formula & symmetry & method & remark & result \\
\hline
Ta₂HfB₆ & P6/mmm, No. 191 & r²SCAN & - & shear modulus 225 GPa; modulus of elasticity in tension 538 GPa \\
W2O5 & Cmmm & r²SCAN & - & D_calc 8.05 g/cm³; decomposition energy ΔEd (compound minus competing phases) 67 meV/atom; energy of cohesion 6.47 eV atom⁻¹; DOS at the Fermi level 0.16 per eV per atom \\
WScO₄ & Cmmm, No. 65 & r2SCAN+U & - & maximum magnetic moment on an individual atom 0.45 μB; saturation magnetization 0.00 T; lowest energy among non-FM spin configurations, referenced to FM -2 meV per magnetic atom \\
LiBC & P6₃/mmc, No. 194 & AFQMC on cohesion (with the RPA's size correction) & - & AFQMC cohesive energy 5.49 eV atom⁻¹; fraction of the cohesive energy due to electron correlation 27 % \\
ordered GaSb₀.₁₂₅As₀.₈₇₅ & F-43m, No. 216 & r2SCAN+rVV10 & - & atomic volume 23.2 A^3/atom \\
GaBiO₄(111) slab & P2/c, No. 13 & r²SCAN & - & surface energy 0.91 J m⁻² \\
Ta₃NiS₆ & P6₃22, No. 182 & r²SCAN & - & shear modulus 67 GPa; modulus of elasticity in tension 162 GPa \\
CdMg₂Se₃ & Cc, No. 9 & r²SCAN & - & ΔHf -1.23 eV atom⁻¹ \\
stannite Cu2CdSiTe4 & I-42m & HSE & - & theoretical direct gap Eg^dir 1.33 eV; theoretical band gap including spin-orbit coupling 1.07 eV \\
DyRb₃O₃(11-1) slab & C2/m, No. 12 & r2SCAN+rVV10 & 4f levels left out & IP 3.15 eV \\
rock-salt ScSb(100) slab & - & r²SCAN & - & surface energy 0.59 J m⁻² \\
NaSrAsS4 & Ama2 & r2SCAN+rVV10 & - & magnetic moment 0.00 μB per atom \\
Ni₁₃Fe₃ & P4/mmm, No. 123 & r²SCAN & - & atomic volume 10.8 A^3/atom \\
HfSbTe & C2/m & HSE & - & atomic volume 24.8 A^3/atom \\
CrLi₂O₃ & C2/c, No. 15 & r2SCAN+U & - & shear modulus 47 GPa; modulus of elasticity in tension 122 GPa \\
Zr₃Y₄O₁₂ & P-1, No. 2 & a fit to the RPA's screening (on r2SCAN's bands) & - & inverse screening length 1.42 Å⁻¹ \\